At the r2SCAN ΔSCF on r2SCAN+rVV10 geometries level, a surface O atom (bonded to H and 2 Al, and to Zr of the adsorbate; donating an H bond to O; 0.1 Å above the adsorbate-free surface's top heavy atom) beside the adsorbed product of the step O-H* + Zr(NEtMe)4 → O-Zr(NEtMe)3* + HNEtMe on α-Al<sub>2</sub>O<sub>3</sub> (0001) (hydroxylated, bridging OH: 15.3 nm⁻²) (coverage 0.73 × 10¹⁴ cm⁻²) (remark: its lab check passed, but had no case like this; the product may have lower forms) shows an O 1s core-level binding energy (CLBE, from the surface's pre-adsorption vacuum level, aligned to one measured peak) of 535.90 eV, a XPS chemical shift of O 1s from the substrate component of 1.66 eV, an O 1s CLS in the initial-state approximation, relative to the substrate peak of 1.31 eV and a final-state contribution to the O 1s core-level shift relative to the substrate peak of 0.35 eV.
According to r2SCAN+rVV10//rev-vdW-DF2, atomic P adlayer on Al-terminated NiAl(100) (1.0 nm² of surface per periodic cell) (remark: not checked against measurements) has a mean formation energy per adsorbate at 1.0 per nm², against PH<sub>3</sub>(g) and H<sub>2</sub>(g) of -2.14 eV, a mean formation energy per adsorbate at 4.0 per nm², against PH<sub>3</sub>(g) and H<sub>2</sub>(g) of -1.84 eV, a mean formation energy per adsorbate at 6.0 per nm², against PH<sub>3</sub>(g) and H<sub>2</sub>(g) of -1.45 eV, a mean formation energy per adsorbate at 10.0 per nm², against PH<sub>3</sub>(g) and H<sub>2</sub>(g) of -0.91 eV, a mean formation energy per adsorbate at 12.1 per nm², against PH<sub>3</sub>(g) and H<sub>2</sub>(g) of -0.78 eV and a mean formation energy per adsorbate at 13.1 per nm², against PH<sub>3</sub>(g) and H<sub>2</sub>(g) of -0.69 eV.
According to HSE06 ΔSCF on r2SCAN+rVV10 geometries, a Cl atom (bonded to Al, and to Hf of the surface) of intact adsorbed AlMe2Cl on amorphous HfO2 with 6.7 F per nm² (coverage 0.84 per nm²) (remark: its lab check passed, but had no case like this; one small patch, and a learned potential made the glass; the surface is metastable, as it has a lower form) has a Cl 2p3/2 core-level binding energy (CLBE, from the surface's pre-adsorption vacuum level, aligned to one measured peak) of 204.71 eV.
According to G0W0@ωB97X-D3(BJ)//ωB97X-D3(BJ), gaseous YMeCl2 (name: dichloro(methyl)yttrium) (remark: not checked against measurements) has an ionisation energy of occupied level 7, counted from the highest, degenerate levels grouped of 21.5 eV, an ionisation energy of occupied level 8, counted from the highest, degenerate levels grouped of 23.9 eV and an ionisation energy of occupied level 9, counted from the highest, degenerate levels grouped of 33.6 eV.
According to optB88-vdW//rev-vdW-DF2, the reaction (Cp)* → cyclo[CCHCHCHCH]* + H* on Si-terminated MnP-type RhSi(011) (axes b < a < c) precovered with 12.6 Si per nm² (1.58 nm² of surface per periodic cell) (remark: the same calculation in rev-vdW-DF2 missed its lab check on clean surfaces' barriers; the surface itself rearranges; the barrier may be too high, as the path starts above the reactants' lowest state; the search may have missed a lower arrangement of the layer) has an E<sub>a</sub> from the adsorbed reactant of 1.24 eV and an activation barrier for the back reaction starting from separately adsorbed products of 1.44 eV.
At the r2SCAN with semicore states level, an O atom (bonded to 2 In and 2 Zn at 1.99 to 2.47 Å) in amorphous multicomponent oxide with In, Ga and Zn cations in a mole ratio of 5:1:6 (pristine, quenched model 6) (remark: such values missed their lab check; a learned potential made the glass) shows a C_Q (e²qQ/h) of ¹⁷O of 3.16 MHz.
At the LAK on r2SCAN geometries level, an O atom (bonded to 2 In and 2 Zn; 2.50 Å from the defect) at an O vacancy holding one H (charge -1; as H on metal; the missing O was bonded to 2 In and 2 Zn; nearest metals Zn at 1.7 Å, Zn at 2.0 Å, In at 2.1 Å, In at 2.1 Å and In at 3.1 Å) in amorphous multicomponent oxide with In, Ga and Zn cations in a mole ratio of 1:1:2 (remark: such values missed their lab check; a learned potential made the glass; it may ionize in a larger cell; metals trap two of the electrons, and in HSE06 such forms are almost never as stable as charge +1) shows a C_Q (e²qQ/h) of ¹⁷O of -1.97 MHz.
At the PBEsol level, the band of the Si-O stretch of O bonded to Ru and Si (one mode per cell) at the reacting site after the step O-H* + RuCp2 → O-Ru(C5H5)* + CpH on α-cristobalite SiO2(101) with 4.9 single silanols per nm² (1.6 nm² cell) (remark: not checked against measurements; the product may have lower forms) shows an infrared intensity per cell for polarization perpendicular to the surface of 160 km/mol.
According to harmonic transition-state theory on optB88-vdW//rev-vdW-DF2, the surface reaction SiHCl<sub>3</sub>* → SiCl<sub>3</sub>* + H* on CsCl-type RuSi (110), Ru/Si-terminated, carrying 7.2 Cl per nm² beforehand (0.97 nm² of surface per periodic cell) (remark: the same calculation in rev-vdW-DF2 missed its lab check on clean surfaces' barriers; the layer rearranges into a higher form than its reference, and a lower one may exist; a lower path may have been missed; DFT didn't follow the whole path; may be too fast, as any rise to the separated fragments isn't counted) has a log10 k<sub>fwd</sub> (s⁻¹) at 200 °C of -0.9, a log10 k<sub>fwd</sub> (s⁻¹) at 300 °C of 1.3, a log10 k<sub>fwd</sub> (s⁻¹) at 400 °C of 2.9 and a log10 of the reactive sticking probability at 300 °C, assuming no blocking by the layer of -10.5.
At the r2SCAN on r2SCAN+rVV10 geometries level, a surface Rh atom (bonded to 9 Rh, and to I and Ti of the adsorbate; 0.1 Å above the adsorbate-free surface's top heavy atom; one of 3 alike) beside reacted TiI4 (split into I3Ti (on Rh) and I (on Rh)) on clean Rh(111) (coverage 1.01 × 10¹⁴ cm⁻²) (remark: other products may be lower) shows a Bader effective charge of rhodium in the ground state of -0.05 e, a net Bader charge of the core-ionized rhodium atom, core-hole charge included of -0.15 e and a range (max − min) of Rh 3d5/2 shifts over like atoms in the initial-state approximation of 0.16 eV.
At the rev-vdW-DF2 level, a bilayer of SnSSe (S-Sn-Se from the bottom) on SnSSe (Se-Sn-S from the bottom) sliding from AcB CaB to AcB AbC stacking (sites lettered from the bottom, anions in capitals) (remark: not checked against measurements; sensitive to the choice of valence shells) shows a binding energy between the layers of 17.35 meV/Å^2, an energy barrier for interlayer sliding of 22.86 meV per unit cell, an areal sliding energy barrier of 1.869 meV/Å^2 and a maximum shear stress along the interlayer sliding path of 437 MPa.
According to ωB97M-V/SMD//B3LYP-D4, Si-Si oxidation in Si(SiH<sub>3</sub>)<sub>3</sub>-SiH<sub>3</sub> (Si cluster model) by aqueous H<sub>2</sub>O<sub>2</sub> + NH<sub>3</sub> (stepwise oxidation by 1 molar preassociated etchant with 3 added explicit waters) (remark: this method missed its lab check) has a gas-phase electronic contribution to ΔG‡ at 25 °C of 20.2 kJ mol⁻¹, a ΔΔG‡_solv (continuum model, 25 °C) of -7.9 kJ mol⁻¹, a ZPE correction to the activation free energy at 25 °C of 6.8 kJ mol⁻¹, a ΔH‡_thermal (25 °C, excl. ZPE) of 0.0 kJ mol⁻¹ and a −TΔ‡S (25 °C) of 57.1 kJ mol⁻¹.
At the r2SCAN level, Pr-doped monoclinic HfO<sub>2</sub> (P21/c) with Pr on 18.8% of cation sites and charge-compensating vacancies on 4.69% of O sites (fully relaxed, single Hf<sub>26</sub>Pr<sub>6</sub>O<sub>61</sub> SQS) (remark: not checked against measurements) shows a mean optical dielectric constant of 4.43.
According to r2SCAN+rVV10, the etch step HF(g) → F (on 3 Ti) + H (on 3 Ti) (HF breaking its H-F bond) on TiN(111), Ti-terminated, no adsorbates (simulation cell with a 0.93 nm² cross-section parallel to the surface) (remark: its electronic state is in doubt; r2SCAN+rVV10's magnetism here may be an artefact) has a q<sub>Bader</sub>(F, reacting atom) at the TS of -0.76 e and a q<sub>Bader</sub>(H, reacting atom) at the TS of 0.21 e.
At the HSE06 level, a pair made of tungsten on the hafnium site and magnesium on the hafnium site (W<sub>Hf</sub>–Mg<sub>Hf</sub>) in HfZrO<sub>4</sub> (Pc) (polar orthorhombic phase, Hf and Zr in alternate (001) planes, charge -1, spin 1/2, about C1 symmetry, nucleus: O with 1 W at 1.92 Å and 2 Zr at 2.11 to 2.19 Å, 1.92 Å from the atom with the most spin) shows a Fermi contact hyperfine coupling a<sub>iso</sub> of ¹⁷O of 2.84 MHz, an anisotropic ¹⁷O hyperfine coupling constant b (A∥ = a + 2b) of -4.32 MHz, a net unpaired spin inside the atomic Voronoi polyhedron of 0.021 electrons and a site-projected net spin of p character (PAW sphere) of -0.001 electrons.
According to r2SCAN-D4//rev-vdW-DF2, the sublimation 1/2 Ti2(hmds)2(C3H9NSi)2(NMe2)2(s) → TiC11H33N3Si3(g) (C3H9NSi has SMILES C[Si](C)(C)[N-2]) (molecular crystal, space group C2/c, 2 formula units per primitive cell) (remark: the same calculation in rev-vdW-DF2 missed its lab check on differences between like compounds) has a static sublimation energy without vibrational contributions of 243.8 kJ mol⁻¹ and a Δ<sub>sub</sub>H at 298 K (approximated by static Δ<sub>sub</sub>E − 2RT) of 238.8 kJ mol⁻¹.
At the ωB97X-D3(BJ) level, gaseous Si(OMe)3(Me-amd)⁺ (doublet, cation of: (N,N'-dimethylacetamidinato)trimethoxysilane) shows a zero point energy (ZPE) of 7.128 eV.
According to r2SCAN on r2SCAN+rVV10 geometries, a Co atom (bonded to 7 C, and to Ga of the surface) of intact adsorbed CoCp(CO)2 on clean GaN(10-10) surface (coverage 1.01 × 10¹⁴ cm⁻²) has a Bader effective charge of cobalt in the ground state of 0.48 e, a net Bader charge of the core-ionized cobalt atom, core-hole charge included of 0.36 e and a Bader electrons gained by the adsorbate upon core-hole creation (overestimates the charge transfer) of 0.43.
According to LAK on r2SCAN geometries, a Zn atom (bonded to 6 O; to 5 O without the defect; 2.46 Å from the defect) at interstitial H (charge -1; as a hydroxyl; nearest metals Zn at 2.2 Å, Zn at 2.5 Å, Ga at 2.7 Å, Ga at 2.8 Å and Ga at 3.0 Å) in non-crystalline Ga-Zn oxide of metal composition Ga:Zn = 1:1 (remark: such values missed their lab check; a learned potential made the glass; metals trap two of the electrons) has a C_Q(⁶⁷Zn) of 23.9 MHz.
According to r2SCAN+rVV10, the ligand transfer F* + In(CH3)3 → CH3* + InF(CH3)2, which hands CH3 to a top In atom (originally bonded to 3 O and 3 F) on F-terminated bixbyite In<sub>2</sub>O<sub>3</sub>(111) (3.4 F nm⁻²) (simulation cell with a 1.78 nm² cross-section parallel to the surface) has a length of the C–In bond formed in the reaction, in the product geometry of 2.20 Å.
At the LAK on r2SCAN geometries level, a Ga atom (bonded to 4 O at 1.83 to 1.88 Å) (the higher in coupling of 2 such) in amorphous In-Ga-Zn oxide (In:Ga:Zn = 3:2:1) (defect-free, quenched sample 3) (remark: such values missed their lab check; a learned potential made the glass; the sign means little, as η is near 1) shows a ⁷¹Ga quadrupole coupling C_Q (eQV_zz/h) of 18.5 MHz.
At the HISS level, the H interstitial near the SiO<sub>2</sub>/4H-SiC(11-20) interface (on the a-SiO<sub>2</sub> side, 2.2 Å from interface 1, bonds to O: 1 at charge +1, 1 at charge -1) (remark: one site in one model; shallow levels aren't counted; includes a wider rearrangement of the stack; the defect moves or rebonds away from this site; the H stays a proton, with its electrons on the stack's own atoms; its depth differs with its charge) shows an equilibrium charge state for E<sub>F</sub> = E<sub>VBM</sub> of 4H-SiC of 1 e and a stable defect charge in the n-type limit (E<sub>F</sub> = E<sub>CBM</sub>) of 4H-SiC of -1 e.
At the HSE06 level, hafnium on the gallium site (Hf<sub>Ga</sub>) in GaAl<sub>3</sub>P<sub>4</sub> (P-43m) (ordered alloy) (remark: a further charge may be stable; this method missed its lab check) shows a maximum stable charge state, q<sub>max</sub> of 1 e and a lowest stable charge state q of 0.00 e.
According to PBEsol on r2SCAN geometries, indium diffusion by exchange with a vacancy in NbC (Fm-3m) (substitutional on the C site, paired with V_C) (remark: the same calculation in r2SCAN missed its lab check; the ideal crystal is unstable in this method) has a diffusion activation energy at constant vacancy concentration of 2.81 eV.
At the ωB97M-V/SMD//B3LYP-D4 level, the aqueous oxidation of the Si-Ge bond of SiH(OH)2-GeH3 (a cluster model of SiGe) by H2SO5 (3 further explicit waters, etchant at 1 mol/L, its parts already together, multistep oxidation) (remark: this method missed its lab check; ωB97M-V's barriers for Ge and SiGe are far above those from measured etch rates) shows an overall free-energy barrier ΔG‡ (25 °C, largest climb from the reactants or any earlier minimum) of 79.7 kJ mol⁻¹ and a log10 of the Eyring rate constant per bond (s⁻¹) at 25 °C and 1 M preassociated etchant of -1.2.
At the r2SCAN level, cobalt diffusion along the (11-23)[1-100] symmetric tilt grain boundary in hexagonal close-packed ruthenium (remark: this method missed its lab check; may depend on the cell's width) shows an energy barrier for Co interstitial or interstitialcy migration along [11-2-2] of 1.49 eV.
At the binary-encounter-Bethe (BEB) theory on G0W0 levels//ωB97X-D3(BJ) level, gaseous Zn(OMe) (name: methoxozinc) (remark: not checked against measurements) shows a total ionisation cross section σ<sub>ion</sub> for 70 eV electrons of 8.21 Å², a total ionisation cross section σ<sub>ion</sub> for 100 eV electrons of 8.26 Å², a total ionisation cross section σ<sub>ion</sub> for 200 eV electrons of 7.12 Å², a total ionisation cross section σ<sub>ion</sub> for 500 eV electrons of 4.64 Å² and a total ionisation cross section σ<sub>ion</sub> for 1000 eV electrons of 2.98 Å².
At the HSE06-D3(BJ)//r2SCAN+rVV10 with a ωB97M-V cluster correction level, the etch step (*N)2(*NH)SiF + HF(g) → (*N)(*NH)SiF2 + *NH (HF breaking the Si-N back bond (to *N)) on β-Si3N4(0001) with 6.0 F and 6.0 NH per nm² (1.50 nm² cell) (remark: not checked against measurements) shows a ΔE<sub>ads</sub> prior to reaction (< 0 when bound) of -0.16 eV.
At the r2SCAN molecular dynamics level, the recoil ejection of SiF from the surface of Si(111) with an on-top Cl monolayer (one per top Si) in which F replaces Cl at an areal density of 0.9 nm⁻² (SiF with 3 Si-Si bonds to the surface given 7.732 eV of translational energy straight out along the normal, its Si starting 2.07 Å under the highest atom, single run in a 1.15 nm² cell at 0 K) shows a net rise of the SiF over the first 113.59 fs of 3.54 Å and a net rise of the SiF over the first 139.74 fs of 4.03 Å.
According to r2SCAN ΔSCF on HSE06+D3(BJ) geometries, an O atom (bonded to 2 Al at 1.68 to 1.72 Å with an angle of 116°; 0.0 Å from the defect's centre; 1.5 Å into the amorphous Al2O3 from the interface) at an O dangling bond (backed by two Al) (charge -1; 1.5 Å into the amorphous Al2O3 from the interface) in a stack of amorphous Al2O3 on monolayer WSe2 (remark: atoms' shifts narrowly missed their lab check; one small model of the interface) has an O 1s chemical shift from the average binding energy in the bulk-like region of the amorphous Al<sub>2</sub>O<sub>3</sub> in the absence of the defect of -1.90 eV.
At the optB86b-vdW on r2SCAN geometries level, a tin interstitial defect (Sn<sub>i</sub>) in ZrB<sub>2</sub> (P6/mmm) (remark: not checked against measurements; may not be converged with the cell's size; it pushes an atom of B off its site) shows a solution energy of Sn relative to bulk Sn of 11.75 eV.
According to r2SCAN with HSE06 band edges, ruthenium on the gallium site (Ru<sub>Ga</sub>) in luzonite-type Ga<sub>3</sub>AlAs<sub>4</sub> (ordered alloy) has a ZPL (e⁻ capture at q = +1) of 0.88 eV, a Franck–Condon relaxation energy on electron trapping by the +1 charge state of 0.16 eV, an average phonon energy for electron capture in charge state +1 of 23 meV, a HR factor S, lower limit (e⁻ capture, charge state +1) of 7.2, a classical barrier for nonradiative electron capture in the +1 charge state of 0.79 eV and an emission linewidth at 300 K for electron capture by the +1 charge state of 0.22 eV.